Relaxed structures from a DFT study of interstitial H near the interface of Si2N2O on Si(001)

They can include metastable forms and reference structures, such as a clean host or a free molecule. Learned potentials proposed many of the starting structures, and made any amorphous part.

A periodic cell (H17N100O50Si322, net moment 1 μB), relaxed in HSE06:
489
Lattice="11.5491 11.5491 0 -11.5491 11.5491 0 -0.0578 0.2343 28.0609" pbc="T T T"
O -4.234 7.491 0.088
O 7.356 7.483 0.114
N -0.216 0.226 0.152
N -0.223 11.775 0.175
N -8.038 14.894 0.377
N 3.504 14.885 0.371
Si -2.043 3.899 0.742
Si -5.017 11.501 0.659
Si 6.544 11.505 0.687
Si -2.042 15.457 0.731
Si -5.704 7.671 0.824
Si 5.892 7.635 0.871
Si 1.376 7.776 0.918
Si -10.166 11.895 0.885
Si 1.379 11.891 0.899
Si -6.44 15.251 0.949
Si 5.1 15.254 0.94
Si 1.374 19.346 0.876
Si -1.066 7.806 1.01
Si -1.848 11.652 0.988
Si 9.712 11.653 0.977
Si -1.066 19.363 1.005
Si 2.082 15.579 1.147
Si 2.085 4.024 1.161
Si -9.652 9.822 2.039
Si -1.924 5.869 2.093
Si -5.597 9.662 2.091
Si 5.962 9.654 2.101
Si 1.896 9.817 2.051
Si -5.737 13.358 2.121
Si 5.817 13.37 2.13
Si -1.921 17.422 2.089
Si 5.591 5.718 2.203
Si 5.565 17.291 2.166
Si -2.017 2.055 2.267
Si -1.792 9.679 2.258
Si -2.018 13.612 2.262
Si 1.925 17.554 2.345
Si -1.785 21.234 2.257
Si 1.673 2.087 2.42
Si 1.923 5.989 2.378
Si 1.674 13.644 2.418
Si -3.919 5.829 3.436
Si -7.654 9.768 3.379
Si 3.9 9.765 3.383
Si -7.744 13.463 3.493
Si 3.806 13.472 3.494
Si -3.9 17.368 3.458
Si -0.075 5.781 3.609
Si -3.77 9.621 3.565
Si 7.789 9.624 3.572
Si 0.09 9.753 3.624
Si -3.922 13.541 3.599
Si 7.629 13.544 3.607
Si -0.065 17.337 3.594
Si 0.097 21.306 3.62
Si 3.828 5.935 3.701
Si 3.82 17.492 3.685
Si -0.185 2.047 3.756
Si -0.185 13.598 3.752
Si 3.831 3.882 4.871
Si -3.882 3.954 4.897
Si -3.871 7.71 4.914
Si -0.018 7.771 4.925
Si -7.685 7.906 4.917
Si 3.866 7.904 4.921
Si -7.724 11.595 4.894
Si -3.853 11.581 4.913
Si 3.828 11.599 4.891
Si 7.7 11.584 4.919
Si 3.832 15.443 4.867
Si -3.875 15.491 4.906
Si -3.863 19.261 4.919
Si -0.011 19.322 4.919
Si -0.034 0.079 5.022
Si -0.038 11.629 5.02
Si -0.072 3.954 5.061
Si -0.066 15.508 5.051
Si -2.012 3.95 6.345
Si 1.93 3.895 6.278
Si -5.784 7.808 6.303
Si -1.95 7.754 6.302
Si 1.923 7.788 6.276
Si 5.769 7.807 6.302
Si -9.623 11.622 6.306
Si -5.795 11.609 6.259
Si -1.974 11.598 6.338
Si 1.926 11.623 6.298
Si 5.757 11.614 6.259
Si 9.581 11.6 6.342
Si -5.808 15.485 6.251
Si -2.001 15.495 6.344
Si 1.932 15.454 6.276
Si 5.74 15.498 6.251
Si -1.94 19.307 6.301
Si 1.926 19.343 6.277
Si 1.939 5.828 7.617
Si 5.73 5.842 7.635
Si -5.795 13.556 7.611
Si 1.924 13.551 7.649
Si 5.761 13.566 7.606
Si 1.944 17.387 7.62
Si 5.733 17.4 7.647
Si -1.968 5.851 7.706
Si -9.649 9.703 7.667
Si -5.792 9.725 7.672
Si -1.979 9.679 7.691
Si 1.898 9.701 7.658
Si 5.761 9.728 7.666
Si 9.581 9.681 7.694
Si -9.626 13.547 7.661
Si -1.972 13.547 7.669
Si 9.583 13.552 7.67
Si -1.955 17.402 7.698
Si -0.017 2.001 9.005
Si -3.908 5.849 9.048
Si 0.013 5.797 8.99
Si 3.822 5.819 9.019
Si -7.721 9.72 9.034
Si -0.021 9.69 9.019
Si 3.828 9.717 9.02
Si -3.903 13.546 9.014
Si -7.703 13.569 9.004
Si -0.018 13.552 8.991
Si 3.849 13.576 8.989
Si 7.656 13.562 9.011
Si -3.904 17.383 9.018
Si 0.021 17.367 8.995
Si 3.824 17.382 9.03
Si -0.015 21.247 9.033
Si -3.898 9.721 9.063
Si 7.657 9.724 9.054
Si 0.006 7.721 10.322
Si 3.822 7.758 10.334
Si 7.634 7.762 10.349
Si 0.022 19.288 10.348
Si -0.012 0.097 10.38
Si 0.004 3.894 10.412
Si -3.926 7.78 10.391
Si -0.019 11.643 10.356
Si -7.712 11.676 10.386
Si -3.906 11.662 10.419
Si 3.838 11.68 10.361
Si 7.66 11.674 10.404
Si -3.895 15.448 10.397
Si -7.734 15.453 10.423
Si 0 15.451 10.39
Si 3.822 15.456 10.413
Si 7.666 15.453 10.416
Si 3.826 19.318 10.36
Si -1.935 7.721 11.632
Si -1.947 19.265 11.617
Si 5.716 7.734 11.71
Si 1.915 7.758 11.697
Si -1.94 11.642 11.714
Si -9.632 11.713 11.749
Si 1.911 11.713 11.713
Si 9.61 11.652 11.727
Si -1.943 15.425 11.732
Si 1.932 19.342 11.742
Si -1.931 3.884 11.769
Si 1.904 3.89 11.838
Si -5.849 7.771 11.764
Si -5.832 11.668 11.805
Si 5.728 11.683 11.767
Si -5.813 15.439 11.787
Si 1.901 15.446 11.807
Si 5.737 15.436 11.788
Si -1.927 9.646 12.938
Si 1.9 9.746 12.949
Si -1.962 21.187 12.924
Si 5.685 9.688 12.988
Si -9.646 9.778 13.035
Si -1.998 17.384 13.019
Si -1.97 5.854 13.056
Si 1.92 5.871 13.123
Si -5.926 9.713 13.1
Si -5.817 17.371 13.112
Si 1.923 17.416 13.111
Si 5.744 17.37 13.111
Si -1.882 1.972 13.189
Si -1.886 13.52 13.151
Si 5.728 13.563 13.249
Si -9.634 13.534 13.3
Si 1.895 13.541 13.252
Si -5.815 13.572 13.252
Si -3.883 9.537 14.196
Si 7.653 9.551 14.206
Si 3.764 9.712 14.336
Si -0.005 9.825 14.271
Si -0.085 17.485 14.338
Si -0.061 21.353 14.263
Si -0.058 5.986 14.393
Si -3.881 17.327 14.446
Si -3.872 5.773 14.457
Si 3.845 5.814 14.521
Si -3.797 13.49 14.506
Si 7.737 13.491 14.529
Si 3.854 17.352 14.504
Si -7.881 9.817 14.577
Si -0.02 2.027 14.709
Si 3.798 13.529 14.696
Si -7.71 13.581 14.744
Si -0.035 13.565 14.667
Si -3.777 11.369 15.566
Si 7.655 11.372 15.602
Si -0.064 19.476 15.597
Si -3.933 7.741 15.722
Si 3.768 7.823 15.715
Si -0.016 8.002 15.66
Si -3.959 19.296 15.715
Si 3.759 19.338 15.749
Si -0.024 15.698 15.82
Si -3.738 3.895 15.898
Si 0.006 4.189 15.863
Si 3.808 11.445 15.915
Si -0.076 11.488 15.939
Si -3.732 15.439 15.87
Si -0.169 23.007 15.931
Si 3.806 4.032 16.119
Si -7.481 11.625 16.144
Si 3.8 15.536 16.076
Si -1.982 8.223 16.906
Si -9.744 10.581 16.883
Si -5.499 10.634 16.914
Si 5.848 10.677 16.899
Si -2.007 19.755 16.892
Si 5.65 8.159 17.047
Si 1.781 19.21 17.018
Si 1.852 7.896 17.084
Si -5.878 8.144 17.053
Si -2.121 11.122 17.174
Si 9.341 11.113 17.191
Si -5.632 15.184 17.208
Si 5.889 15.207 17.224
Si -1.824 4.428 17.314
Si 1.848 11.113 17.265
Si -1.837 15.961 17.29
Si 1.765 16.097 17.306
Si 1.783 4.698 17.357
N -8.557 11.63 17.581
N 1.716 20.733 17.915
N 1.685 6.355 18.031
N 1.906 9.463 17.987
N -2.422 9.592 18.045
N 9.09 9.57 18.04
O -2.228 12.55 18.02
N 1.629 17.73 18.012
O 9.302 12.53 18.058
N -5.414 13.684 18.21
H -1.529 3.349 18.278
N 6.086 13.732 18.258
H -1.538 14.897 18.27
O -6.21 7.25 18.424
O 5.328 7.212 18.392
Si -1.804 18.113 18.438
Si -1.766 6.591 18.465
O 1.441 14.99 18.482
O 1.404 3.681 18.585
N 1.936 12.196 18.626
N -5.237 16.185 18.62
N 6.294 16.227 18.622
Si -5.296 11.998 18.732
Si 6.158 12.037 18.73
H 0.742 1.241 18.86
N -3.275 7.165 19.084
N -3.307 18.688 19.079
Si -8.158 11.819 19.289
Si 5.482 5.922 19.387
Si 1.712 13.733 19.449
Si 5.5 17.516 19.422
Si 1.444 2.352 19.517
Si 8.284 8.833 19.463
Si -3.223 8.856 19.475
Si -2.671 13.007 19.5
Si 8.841 13.016 19.525
Si -4.941 14.744 19.491
Si 6.627 14.801 19.504
N -0.523 7.055 19.649
N -6.604 11.237 19.623
N 4.859 11.215 19.608
N -0.548 18.549 19.621
Si 1.594 20.934 19.598
Si 1.126 6.586 19.694
Si 1.661 9.473 19.693
Si 3.32 11.893 19.725
N -8.41 13.517 19.706
Si 1.096 18.058 19.662
N 4.066 5.073 19.895
H -3.64 6.686 19.9
O -4.706 9.383 19.931
O 6.807 9.386 19.917
N -3.989 12.003 19.898
N 7.487 12.03 19.892
H -3.665 18.204 19.895
N 3.358 13.602 19.983
N -3.34 14.544 19.99
N 8.218 14.57 19.998
N 4.1 16.685 19.997
O 0.048 21.155 20.035
O 0.088 9.662 20.051
N 2.114 7.931 20.336
N -9.153 10.758 20.274
N 2.109 19.427 20.288
O -1.4 12.743 20.46
O 10.096 12.777 20.517
Si -7.572 14.848 20.476
N 2.534 10.632 20.625
Si -0.692 8.402 20.733
Si 5.51 10.007 20.748
O -5.996 14.505 20.718
Si 4.106 14.969 20.664
Si -0.737 19.897 20.7
N 1.348 5.377 20.83
O 6.207 6.428 20.815
O -5.285 6.474 20.824
Si -5.991 10.033 20.753
O 5.691 14.658 20.837
N 1.338 16.853 20.796
N -2.309 8.794 20.946
N -2.343 20.321 20.927
N 0.811 14.042 20.971
N 0.694 2.631 21.064
Si 3.038 5.431 21.199
Si 2.995 17.035 21.245
N -6.814 8.611 21.414
N 4.734 8.584 21.423
Si -4.016 11.875 21.612
Si 7.477 11.87 21.605
Si -0.704 13.636 21.621
Si -0.793 2.144 21.688
Si -3.13 14.8 21.694
Si 8.334 14.806 21.726
Si 3.076 19.689 21.74
N 3.031 3.81 21.782
Si 3.089 8.116 21.791
O -1.524 15.055 21.799
Si 1.351 15.452 21.81
O -1.626 3.542 21.909
Si 1.315 3.993 21.852
N 3.065 15.445 21.891
Si -9.163 10.888 22.009
N -5.469 11.117 22.015
N 6.012 11.119 22.001
Si 5.896 7.428 22.092
Si -5.641 7.458 22.095
H -3.919 15.948 22.129
H -4.015 4.393 22.155
O -0.032 8.179 22.203
O -0.064 19.662 22.154
Si 2.421 10.76 22.299
N 8.701 10.965 22.346
N -2.793 10.976 22.355
N 3.127 6.55 22.469
Si -2.853 9.291 22.488
Si 8.675 9.28 22.47
O -7.909 11.746 22.477
N -3.495 13.309 22.508
N 7.998 13.293 22.517
N 3.067 18.165 22.505
N 7.168 8.446 22.726
N -4.377 8.476 22.737
O -10.456 11.565 22.666
N -9.05 9.361 22.771
O 3.605 11.702 22.773
O 1.078 11.418 22.859
N 2.589 9.228 22.983
Si -6.451 11.882 23.157
Si 5.129 11.86 23.241
N -0.787 12.982 23.236
N -0.832 1.426 23.265
Si 9.112 12.249 23.429
Si -2.395 12.264 23.429
N -6.381 13.582 23.373
N 5.163 13.572 23.392
H -5.498 14.069 23.377
H 6.044 14.063 23.425
N 0.826 4.318 23.503
N -6.164 6.388 23.455
N 5.397 6.394 23.484
N 0.81 15.826 23.454
H -4.77 8.826 23.61
H 6.789 8.76 23.619
Si -0.464 19.602 23.718
Si -0.452 8.073 23.765
Si 0.818 1.09 23.857
O -3.598 6.046 23.867
N -1.818 9.121 23.927
Si 0.821 12.632 23.903
O -3.596 17.586 23.886
N -1.815 20.669 23.898
Si 3.788 5.974 23.981
N -1.02 6.504 23.986
N -9.339 13.675 23.965
N 2.198 13.684 23.967
Si 3.779 17.532 23.983
N -1.028 18.042 23.974
Si -7.661 14.163 24.29
Si 3.874 14.158 24.306
N 3.505 4.314 24.401
N 3.5 15.871 24.437
Si -0.225 5.128 24.504
Si -0.225 16.657 24.452
Si 2.173 20.944 24.461
Si -5.021 5.975 24.61
Si 2.209 9.34 24.641
Si -5.015 17.52 24.633
Si 1.912 3.672 24.68
Si 1.898 15.237 24.676
N 0.918 19.76 24.741
Si -2.351 5.935 24.846
H -9.811 10.719 24.788
N -6.254 11.376 24.774
N 5.415 11.358 24.839
N 0.881 8.219 24.859
H 1.806 10.684 24.938
N -3.03 11.566 24.917
N 8.512 11.551 24.922
Si -2.342 17.472 24.854
N -1.659 15.894 25.041
N -1.667 4.36 25.06
H -6.463 10.437 25.084
H 5.205 10.421 25.154
Si -2.343 10.035 25.288
Si 9.214 10.024 25.275
O -5.004 16.029 25.263
O 6.558 16.039 25.259
N 3.198 6.78 25.402
O -10.975 12.245 25.421
N 3.216 18.338 25.404
O 0.575 12.25 25.462
O -8.111 9.306 25.555
O 3.478 9.283 25.725
O -5.124 7.138 25.751
O 6.445 7.123 25.785
Si 1.522 18.567 25.842
Si 1.509 6.998 25.901
N 0.677 17.115 25.892
N 0.639 5.574 25.957
Si -6.141 12.532 26.039
N 4.126 13.636 25.976
N -7.412 13.661 25.97
O -3.468 9.195 26.117
O 8.109 9.171 26.116
Si 5.421 12.538 26.08
N -4.683 13.499 26.132
N 6.871 13.51 26.147
N 1.648 3.275 26.345
O -2.667 6.677 26.257
O -1.137 10.489 26.288
N -1.749 13.279 26.328
N 9.797 13.277 26.32
N 1.637 14.812 26.34
O -2.642 18.207 26.271
O -1.12 22.031 26.262
Si -3.29 12.53 26.378
Si 8.259 12.525 26.378
Si -1.779 3.42 26.473
Si -0.568 12.019 26.55
Si 10.986 12.019 26.522
Si -1.774 14.971 26.464
Si -3.868 7.714 26.599
Si 3.562 7.94 26.647
Si -4.666 15.16 26.615
Si 6.888 15.173 26.616
Si -3.84 19.248 26.621
Si 3.54 19.57 26.573
Si -8.594 14.008 27.152
Si 2.94 13.996 27.152
Si 0.797 4.426 27.29
Si 0.803 15.99 27.264
N 1.982 19.317 27.338
N -3.168 3.866 27.392
N 2.008 7.691 27.403
O -6.089 11.661 27.428
N -3.168 15.409 27.381
O 5.449 11.687 27.477
O -5.741 15.764 27.617
O 5.798 15.768 27.606
N -0.75 3.947 27.728
O 4.723 8.01 27.732
O -6.852 8.133 27.667
H -1.535 8.169 27.66
N -0.75 15.531 27.709
H -1.543 19.733 27.66
O -9.141 12.59 27.789
O 2.397 12.581 27.795
N -3.41 11.848 28.013
N 8.143 11.845 28.015

A periodic cell (H17N100O50Si322, charge -1), relaxed in HSE06:
489
Lattice="11.5491 11.5491 0 -11.5491 11.5491 0 -0.0578 0.2343 28.0609" pbc="T T T"
O -4.218 7.5 0.094
O 7.348 7.48 0.103
N -0.225 0.226 0.168
N -0.223 11.775 0.168
N -8.044 14.884 0.38
N 3.504 14.873 0.374
Si -2.046 3.906 0.738
Si -5.009 11.502 0.677
Si 6.54 11.499 0.678
Si -2.045 15.461 0.731
Si -5.677 7.642 0.857
Si 5.886 7.632 0.863
Si 1.368 7.772 0.917
Si -10.173 11.888 0.891
Si 1.378 11.881 0.895
Si -6.449 15.245 0.947
Si 5.099 15.242 0.943
Si 1.362 19.314 0.905
Si -1.07 7.806 1.015
Si -1.847 11.65 0.981
Si 9.703 11.652 0.982
Si -1.074 19.355 1.016
Si 2.08 15.569 1.143
Si 2.079 4.023 1.154
Si -9.654 9.809 2.037
Si 1.894 9.811 2.05
Si -1.923 5.866 2.097
Si 5.96 9.649 2.096
Si -5.592 9.653 2.097
Si -5.733 13.359 2.127
Si 5.815 13.358 2.127
Si -1.925 17.416 2.098
Si 5.586 5.715 2.198
Si 5.583 17.266 2.19
Si -2.019 2.058 2.263
Si -1.791 9.681 2.259
Si -2.018 13.609 2.256
Si -1.791 21.231 2.259
Si 1.675 2.085 2.418
Si 1.924 5.984 2.374
Si 1.674 13.634 2.414
Si 1.922 17.53 2.366
Si -7.653 9.761 3.378
Si 3.899 9.76 3.381
Si -3.907 5.815 3.452
Si -7.743 13.462 3.493
Si 3.806 13.463 3.491
Si -3.906 17.364 3.457
Si -0.071 5.776 3.607
Si -3.766 9.618 3.569
Si 7.784 9.619 3.571
Si 0.092 9.749 3.623
Si -3.918 13.54 3.599
Si 7.629 13.538 3.602
Si -0.07 17.324 3.603
Si 0.095 21.297 3.618
Si -0.184 2.04 3.749
Si 3.827 5.933 3.699
Si -0.186 13.59 3.747
Si 3.826 17.48 3.693
Si -3.875 3.939 4.902
Si -3.866 7.705 4.915
Si -0.014 7.765 4.921
Si -7.684 7.899 4.916
Si 3.867 7.901 4.921
Si -7.72 11.591 4.891
Si -3.849 11.58 4.913
Si 3.83 11.593 4.891
Si 7.7 11.579 4.916
Si -7.714 15.429 4.87
Si 3.835 15.43 4.868
Si -3.875 15.487 4.904
Si -3.866 19.256 4.917
Si -0.013 19.315 4.918
Si -0.032 0.074 5.016
Si -0.034 11.625 5.018
Si -0.066 3.945 5.053
Si -0.067 15.495 5.051
Si 5.745 15.485 6.25
Si -2.001 3.935 6.337
Si 1.933 3.893 6.275
Si -1.944 7.749 6.297
Si -5.78 7.801 6.3
Si 1.925 7.785 6.276
Si 5.77 7.804 6.303
Si -9.621 11.618 6.301
Si -5.79 11.607 6.258
Si -1.968 11.594 6.335
Si 1.928 11.618 6.3
Si 5.759 11.609 6.26
Si 9.583 11.594 6.334
Si 1.933 15.441 6.271
Si -5.805 15.485 6.251
Si -2.002 15.485 6.338
Si -1.943 19.299 6.297
Si 1.925 19.334 6.273
Si 1.943 5.826 7.615
Si 5.736 5.841 7.638
Si -5.787 13.556 7.61
Si 5.766 13.558 7.611
Si 1.941 17.373 7.61
Si 5.739 17.389 7.637
Si -1.956 5.838 7.687
Si -9.649 9.696 7.658
Si -5.783 9.72 7.666
Si -1.969 9.674 7.684
Si 1.901 9.697 7.659
Si 5.765 9.724 7.668
Si 9.581 9.676 7.684
Si -9.623 13.544 7.655
Si -1.964 13.543 7.664
Si 1.927 13.544 7.653
Si 9.587 13.543 7.666
Si -1.96 17.389 7.687
Si -0.015 1.999 8.997
Si -3.891 5.825 9.021
Si 0.014 5.797 8.983
Si 3.826 5.817 9.016
Si -7.718 9.713 9.019
Si -0.018 9.688 9.021
Si 3.831 9.714 9.022
Si -0.015 13.546 8.994
Si -7.699 13.57 8.995
Si -3.888 13.553 9.009
Si 3.852 13.57 8.993
Si 7.664 13.553 9.013
Si 0.012 17.345 8.978
Si -3.897 17.382 9.024
Si 3.825 17.363 9.011
Si -0.018 21.237 9.021
Si -3.885 9.714 9.053
Si 7.664 9.723 9.053
Si 0.011 7.719 10.321
Si 3.829 7.755 10.335
Si 0.007 19.265 10.316
Si 3.829 19.3 10.327
Si -0.015 0.091 10.364
Si -0.001 3.896 10.4
Si -3.888 7.752 10.351
Si 7.651 7.765 10.351
Si -0.014 11.64 10.362
Si -7.71 11.672 10.365
Si -3.884 11.664 10.401
Si 3.842 11.674 10.367
Si 7.668 11.667 10.409
Si -3.885 15.448 10.407
Si -0.003 15.444 10.395
Si 7.672 15.447 10.413
Si -7.73 15.452 10.417
Si 3.822 15.451 10.415
Si -1.924 7.718 11.64
Si -1.932 19.273 11.631
Si -5.814 7.71 11.686
Si 5.731 7.733 11.7
Si 1.92 7.755 11.695
Si -9.634 11.708 11.72
Si -1.932 11.65 11.722
Si 1.916 11.71 11.72
Si 9.62 11.654 11.732
Si 1.918 19.3 11.686
Si -1.929 3.887 11.769
Si 1.897 3.895 11.818
Si -5.814 11.673 11.763
Si 5.734 11.677 11.771
Si -5.81 15.43 11.785
Si -1.936 15.436 11.757
Si 1.897 15.442 11.81
Si 5.742 15.424 11.785
Si -9.645 9.732 12.944
Si -1.916 9.651 12.942
Si -1.917 21.198 12.944
Si -5.83 9.658 12.954
Si 1.911 9.741 12.952
Si 5.706 9.68 12.988
Si -1.955 5.852 13.07
Si 1.924 5.869 13.118
Si -5.791 17.373 13.098
Si -1.973 17.403 13.051
Si 1.924 17.413 13.109
Si 5.755 17.359 13.103
Si -1.879 1.979 13.19
Si -1.893 13.525 13.173
Si -5.826 13.555 13.245
Si -9.659 13.538 13.262
Si 1.892 13.54 13.259
Si 5.729 13.557 13.253
Si -3.873 9.538 14.197
Si 7.678 9.549 14.207
Si -7.751 9.661 14.286
Si 3.781 9.698 14.334
Si 0.004 9.825 14.275
Si 0.001 21.374 14.278
Si -0.042 5.973 14.416
Si -0.056 17.532 14.379
Si -3.868 5.777 14.459
Si 3.868 5.809 14.486
Si -3.816 13.485 14.52
Si 7.739 13.49 14.528
Si -3.87 17.327 14.461
Si 3.86 17.335 14.494
Si -0.02 2.033 14.711
Si -7.754 13.523 14.694
Si 3.795 13.527 14.701
Si -0.034 13.583 14.684
Si -3.889 11.361 15.586
Si 7.674 11.37 15.602
Si -3.944 7.749 15.724
Si 3.778 7.807 15.713
Si -0.017 8.002 15.666
Si -3.946 19.301 15.726
Si 3.782 19.335 15.698
Si -0.021 19.536 15.655
Si -7.728 11.392 15.839
Si -0.005 15.732 15.842
Si -3.73 3.898 15.898
Si 0.035 4.177 15.897
Si 3.805 11.437 15.908
Si -0.109 11.492 15.94
Si -3.737 15.439 15.895
Si 3.823 4.014 16.048
Si -0.087 23.028 15.955
Si 3.81 15.542 16.075
Si -1.993 8.232 16.906
Si -5.704 10.677 16.885
Si 5.855 10.685 16.897
Si -1.992 19.775 16.904
Si -5.896 8.169 17.045
Si 1.857 7.885 17.085
Si 5.655 8.168 17.056
Si 1.857 19.374 17.063
Si -9.652 11.02 17.196
Si -2.187 11.124 17.162
Si 9.383 11.129 17.179
Si -5.659 15.206 17.217
Si 5.898 15.212 17.226
Si -1.818 4.435 17.314
Si 1.832 11.11 17.258
Si -1.827 15.976 17.307
Si 1.796 16.175 17.316
Si 1.866 4.679 17.352
N 1.706 6.346 18.026
N 1.909 9.46 17.982
N -2.451 9.597 18.043
N 9.104 9.591 18.04
O 9.279 12.54 18.042
O -2.277 12.558 17.999
N 1.685 17.828 18.017
N 1.926 20.927 17.954
N -5.477 13.724 18.239
H -1.537 3.37 18.292
N 6.087 13.74 18.258
H -1.512 14.908 18.277
O 5.325 7.249 18.413
O -6.226 7.251 18.408
Si -1.774 6.596 18.459
N -9.43 12.131 18.455
O 1.483 15.039 18.475
Si -1.784 18.137 18.456
O 1.765 3.632 18.566
N 1.937 12.211 18.603
N -5.272 16.221 18.619
N 6.298 16.233 18.623
H 0.141 1.914 18.722
Si -5.407 12.031 18.724
Si 6.162 12.045 18.732
N -3.284 7.166 19.084
N -3.29 18.715 19.081
Si 1.499 2.146 19.28
Si 5.469 5.958 19.416
Si 1.722 13.754 19.421
Si 5.496 17.523 19.415
Si -3.249 8.858 19.474
Si 8.302 8.859 19.468
Si -2.724 13.014 19.479
Si 8.851 13.011 19.523
Si -4.966 14.788 19.506
Si 6.636 14.805 19.508
N -0.521 7.056 19.633
N -6.683 11.212 19.614
N 4.857 11.217 19.6
N -0.53 18.584 19.634
Si 1.127 6.563 19.687
Si 1.658 9.464 19.688
Si -8.238 11.904 19.67
Si 3.317 11.897 19.71
Si 1.115 18.098 19.672
Si 1.674 20.995 19.659
H -3.642 6.683 19.901
O -4.731 9.389 19.936
O 6.819 9.398 19.923
N -4.061 12.021 19.871
N 7.485 12.037 19.893
H -3.67 18.23 19.887
N 4.076 5.136 19.984
O 0.083 9.662 20.036
N -8.328 13.566 19.996
N 3.362 13.605 19.967
N -3.354 14.562 19.964
N 8.228 14.569 19.989
N 4.102 16.684 19.994
O 0.093 21.185 20.001
N 2.108 7.927 20.342
N 2.109 19.445 20.329
O -1.443 12.74 20.432
O 10.069 12.736 20.54
N -9.03 10.625 20.587
N 2.524 10.639 20.61
Si -7.54 14.915 20.615
Si -0.698 8.402 20.717
Si -6.038 10.024 20.75
Si 5.514 10.015 20.746
Si 4.108 14.968 20.656
Si -0.698 19.948 20.703
N 1.331 5.351 20.819
O -5.291 6.478 20.82
O 6.25 6.466 20.817
O -5.934 14.622 20.805
O 5.694 14.663 20.837
N 1.338 16.859 20.779
N -2.316 8.8 20.935
N 0.796 14.044 20.933
N -2.313 20.358 20.928
N 0.769 2.525 21.03
Si 2.998 5.475 21.249
Si 2.993 17.029 21.239
N -6.823 8.599 21.437
N 4.731 8.596 21.428
Si -0.73 2.121 21.647
Si -4.064 11.885 21.588
Si 7.48 11.886 21.607
Si -0.721 13.631 21.582
Si -3.141 14.81 21.669
Si 8.38 14.806 21.713
Si 1.332 3.913 21.803
Si 3.08 8.138 21.802
O -1.531 15.053 21.771
Si 1.339 15.45 21.785
Si 3.071 19.688 21.795
O -1.578 3.522 21.869
N 3.051 3.896 21.893
N 3.054 15.434 21.876
N -5.522 11.133 22.004
N 6.011 11.133 21.995
H -3.952 4.408 22.142
Si 5.901 7.444 22.095
Si -5.647 7.455 22.099
H -3.896 15.972 22.12
O -0.04 8.187 22.19
O -0.044 19.726 22.176
Si -9.145 10.789 22.258
Si 2.417 10.784 22.284
N -2.841 10.981 22.337
N 8.693 10.976 22.359
N 3.076 6.596 22.516
Si -2.866 9.297 22.474
Si 8.683 9.294 22.472
N -3.518 13.318 22.481
N 7.998 13.309 22.52
N 3.063 18.137 22.51
N -4.38 8.473 22.737
N 7.17 8.466 22.726
O 3.601 11.732 22.745
O -10.479 11.45 22.836
O 1.07 11.434 22.841
O -7.942 11.693 22.76
N -8.996 9.259 22.966
N 2.587 9.263 22.984
Si -6.423 11.864 23.234
Si 5.124 11.876 23.228
N -0.805 12.982 23.202
N -0.825 1.432 23.257
Si -2.417 12.271 23.399
Si 9.122 12.268 23.422
N -6.381 13.571 23.407
N 5.157 13.586 23.394
H -5.519 14.09 23.354
H 6.036 14.082 23.416
N 0.795 15.809 23.432
N 0.816 4.304 23.476
N -6.167 6.389 23.465
N 5.383 6.397 23.474
H -4.769 8.823 23.611
H 6.781 8.814 23.601
Si -0.463 19.616 23.737
Si -0.458 8.08 23.752
Si 0.802 1.104 23.887
O -3.603 6.056 23.879
N -1.82 9.138 23.912
Si 0.802 12.645 23.882
O -3.606 17.601 23.874
N -1.822 20.673 23.911
Si 3.772 5.98 23.99
N -1.025 6.512 23.977
N -9.352 13.686 23.978
N 2.185 13.687 23.965
Si 3.773 17.528 23.984
N -1.028 18.043 23.951
Si -7.679 14.162 24.3
Si 3.858 14.16 24.302
N 3.484 15.872 24.442
Si -0.241 16.646 24.422
N 3.505 4.323 24.453
Si -0.229 5.121 24.466
Si -5.025 5.982 24.619
Si 2.194 9.361 24.639
Si -5.025 17.531 24.622
Si 2.168 20.904 24.622
Si 1.898 3.689 24.675
Si 1.879 15.243 24.678
Si -2.348 5.945 24.847
N 0.874 8.228 24.849
N -6.141 11.356 24.836
N 5.404 11.365 24.826
Si -2.348 17.487 24.836
N 0.868 19.749 24.834
H -9.827 10.679 24.938
H 1.782 10.701 24.94
N -3.022 11.585 24.906
N 8.515 11.568 24.923
N -1.679 15.903 25.031
N -1.674 4.367 25.052
H 5.198 10.426 25.137
H -6.381 10.427 25.153
Si -2.347 10.048 25.275
Si 9.209 10.039 25.279
O -4.999 16.045 25.266
O 6.547 16.045 25.265
N 3.195 6.795 25.412
O 0.549 12.263 25.441
N 3.204 18.343 25.403
O -10.979 12.275 25.457
O -8.121 9.304 25.724
O 3.455 9.303 25.735
O -5.125 7.142 25.765
O 6.439 7.138 25.772
N 0.644 5.568 25.928
Si 1.502 7.002 25.888
N 0.689 17.061 25.86
Si 1.509 18.527 25.863
N -7.424 13.639 25.977
N 4.121 13.633 25.972
O -3.47 9.204 26.107
O 8.1 9.191 26.125
Si -6.133 12.541 26.07
Si 5.419 12.539 26.07
N -4.683 13.515 26.153
N 6.865 13.515 26.153
N 1.64 3.273 26.347
O -2.659 6.691 26.258
O -1.148 10.497 26.287
N -1.757 13.295 26.34
N 9.79 13.29 26.339
N 1.633 14.785 26.344
O -2.641 18.229 26.252
O -1.129 22.044 26.275
Si -3.293 12.539 26.373
Si 8.256 12.533 26.379
Si -1.783 3.434 26.468
Si -0.578 12.029 26.542
Si 10.977 12.03 26.539
Si -1.787 14.987 26.46
Si -3.863 7.725 26.6
Si 3.545 7.953 26.649
Si -4.669 15.178 26.618
Si 6.883 15.178 26.618
Si -3.846 19.261 26.609
Si 3.532 19.506 26.64
Si -8.609 13.999 27.15
Si 2.94 13.981 27.151
Si 0.795 4.434 27.275
Si 0.801 15.966 27.258
N -3.173 3.879 27.391
N 1.988 7.696 27.4
N -3.173 15.433 27.385
N 1.973 19.219 27.384
O -6.103 11.686 27.47
O 5.449 11.682 27.466
O -5.751 15.773 27.618
O 5.794 15.771 27.613
N -0.755 3.97 27.722
O -6.861 8.035 27.733
O 4.708 8.02 27.735
H -1.535 8.171 27.665
N -0.757 15.542 27.705
H -1.539 19.719 27.666
O -9.153 12.583 27.795
O 2.404 12.563 27.797
N -3.409 11.845 28.01
N 8.138 11.844 28.016
